DFT results

| crystal | symmetry | case | theory | remark | result |
|---|---|---|---|---|---|
| chalcopyrite zinc silicon phosphide | - | - | LDA | - | Hill-averaged shear modulus G_H 59.26 GPa; polycrystalline Young's modulus (Hill) 147.9 GPa; elastic stiffness coefficient c11 153.3 GPa; elastic stiffness coefficient c12 67.82 GPa; elastic stiffness coefficient c13 71.69 GPa; elastic stiffness coefficient c33 151.1 GPa |
| hexagonal WMo2Se2Te4 | P-6m2 | As_Te (site 2 of 2), substituted fraction x = 1/16 | PET-OMat-S (machine-learned potential) | doubtful: it includes the strain energy of another functional's geometry | substitution energy 0.46 eV |
| HfTiN | C2/m | (001) surface, 19.4 Å film | MS-B86bl | - | mean density of states in a window of roughly ±0.2 eV centred on E_F 0.756 states/eV per atom |
| Ba2CuO3 | Immm | Zn substituting for Cu, 1 in 5 | HSE06 | doubtful: the cells may differ in a second way, such as a distortion that only some of them made, so their differences needn't come from the stated change | substitution energy -1.24 eV |